DFT results

compound & space group & case & theory & result \\
\hline
Ta3Mo5 & Immm & - & r2SCAN & volume per atom 16.4 A^3/atom \\
LaMnPN & P4/nmm & - & r²SCAN, from the optical spectrum & ω$_p$,intra 1.91 eV \\
ordered ZnSe$_{0.2}$S$_{0.8}$ & I-4 & - & HSE06+D3 & calculated band gap 3.25 eV \\
Nb$_2$CuSi$_2$ & P4/mbm & spin-orbit: if heavy & r2SCAN & line resistivity at 8 nm linewidth and 300 K (square cross-section, r2SCAN with any spin-orbit coupling correction) 69.9 μΩ-cm \\